Computed values

With r2SCAN, we obtain for a rhombohedral LiRuAlH6(0001) slab (R3) (remark: may be polar) a surface energy σ of 0.99 J/m^2. With r²SCAN+rVV10, we obtain for the (311) surface of Pd6TeS8 (Fm-3m) a surface energy σ of 0.71 J/m^2. With r2SCAN, we obtain for a cubic Ba2MgTaO6(110) slab (Fm-3m) a surface energy σ of 1.00 J/m^2. Calculations on the (103) surface of BaPt2Be2 (I4/mmm) with r2SCAN yield a surface energy σ of 1.03 J/m^2. Calculations on the (11-2) surface of Ba3Sr2Ge2N6 (C2/c) with r2SCAN yield a surface energy σ of 0.75 J/m^2. With r2SCAN, we obtain for a tetragonal HgAs2(211) slab (I4122) a surface energy σ of 0.32 J/m^2. Calculations on the (011) surface of RbK2AgAl4O8 (P212121) with r²SCAN+rVV10 yield a surface energy σ of 1.29 J/m^2. Calculations on a cubic K2Ge2O3(210) slab (I213) with r2SCAN yield a surface energy σ of 0.57 J/m^2. Calculations on a triclinic Pb3CrO6(001) slab (P-1) (no spin) with r2SCAN yield a surface energy σ of 0.26 J/m^2. With r2SCAN, we obtain for an orthorhombic Ca2Cu9Au(110) slab (Pmmm) a surface energy σ of 1.26 J/m^2. Calculations on a rhombohedral Y7ScO12(0001) slab (R-3) with r2SCAN yield a surface energy σ of 1.35 J/m^2. With r²SCAN+rVV10, we obtain for the (100) surface of Zn3TeS2 (Cmc21) a surface energy σ of 0.50 J/m^2. Calculations on a monoclinic LaOSe(001) slab (P21/c) with r2SCAN yield a surface energy σ of 0.52 J/m^2. With r2SCAN, we obtain for the (010) surface of HgBe2Te3 (Imm2) a surface energy σ of 0.27 J/m^2. Calculations on an orthorhombic MgRhIn(100) slab (Fdd2) with r2SCAN yield a surface energy σ of 1.08 J/m^2. Calculations on the (331) surface of Ba2AuP (Fm-3m) with r²SCAN+rVV10 yield a surface energy σ of 0.69 J/m^2. With r2SCAN, we obtain for a rhombohedral ZrSnTe3(0001) slab (R-3) a surface energy σ of 0.14 J/m^2. Calculations on the (011) surface of Ca2GeO4 (Pnma) with r2SCAN yield a surface energy σ of 1.17 J/m^2. With r2SCAN, we obtain for a cubic RuOs3Si4(110) slab (Im-3m) a surface energy σ of 1.83 J/m^2. With r²SCAN+D4, we obtain for a trigonal Li6BiTe2(01-14) slab (P-3m1) a surface energy σ of 0.32 J/m^2. With r2SCAN, we obtain for a monoclinic Pt6Si5(103) slab (P21/m) a surface energy σ of 1.57 J/m^2. With r2SCAN, we obtain for a tetragonal LaAcAl2O6(102) slab (P4/mmm) a surface energy σ of 1.77 J/m^2. With r²SCAN+rVV10, we obtain for a (110) slab of cubic (SF3)(BF4) (I23) a surface energy σ of 0.03 J/m^2. With r2SCAN, we obtain for a thortveitite-type Y2Si2O7(132) slab a surface energy σ of 1.25 J/m^2. With r2SCAN, we obtain for the (100) surface of ErPtGa5 (P4/mmm) a surface energy σ of 0.93 J/m^2. With r2SCAN, we obtain for a monoclinic Ni2CrWO8(100) slab (P2) a surface energy σ of 1.09 J/m^2. With r²SCAN+rVV10, we obtain for the (0001) surface of GeSb2Te (P63mc) a surface energy σ of 0.19 J/m^2. Calculations on a rhombohedral Gd2Ir3Zn(21-31) slab (R-3m) with r2SCAN yield a surface energy σ of 1.75 J/m^2. With r2SCAN, we obtain for the (11-20) surface of TeO2 (P3221) (remark: perhaps lowered by a distortion) a surface energy σ of 0.57 J/m^2. Calculations on a hexagonal NaTaS2(0001) slab (P63/mmc) with r2SCAN yield a surface energy σ of 0.75 J/m^2. Calculations on the (001) surface of CuAl4As3Te2 (I-4m2) with r2SCAN (remark: may be polar) yield a surface energy σ of 1.08 J/m^2. With r²SCAN+rVV10, we obtain for a tetragonal Nb6PbTe(001) slab (P4/nmm) a surface energy σ of 0.26 J/m^2.